DFT results

Calculations on *RuOF₄ → *RuOF₃ + *F on Ru(0001) predosed with hydrogen to 11.8 atoms nm⁻² (supercell area of 1.02 nm²) with harmonic transition-state theory on r2SCAN+rVV10//rev-vdW-DF2 (remark: the same calculation in rev-vdW-DF2 missed its lab check on clean surfaces' barriers; may be too fast, as any rise to the separated fragments isn't counted) yield a log₁₀ of the forward rate constant kf (s⁻¹) at 200 °C of 12.6, a log₁₀ of the forward rate constant kf (s⁻¹) at 300 °C of 12.7, a log₁₀ of the forward rate constant kf (s⁻¹) at 400 °C of 12.7 and a common logarithm of the reaction probability per surface collision from the gas phase at 300 °C, layer blocking not included of 0.0.

With harmonic transition-state theory on r2SCAN+rVV10//rev-vdW-DF2, we obtain for HCHO(ads) → HCO(ads) + H(ads) on Al-terminated Ni₂Al₃(10-11) (remark: the same calculation in rev-vdW-DF2 missed its lab check on barriers; the barrier may be too low, as DFT didn't follow the whole path) a log₁₀ of the forward rate constant kf (s⁻¹) at 200 °C of 5.0, a log₁₀ of the forward rate constant kf (s⁻¹) at 300 °C of 6.5, a log₁₀ of the forward rate constant kf (s⁻¹) at 400 °C of 7.5, a log₁₀(k_−1/s⁻¹), reverse step, per site with θ = 1 for each reacting adsorbate, T = 300 °C of 2.1 and a log10 of the reaction probability per incident gas molecule at 300 °C of 0.0.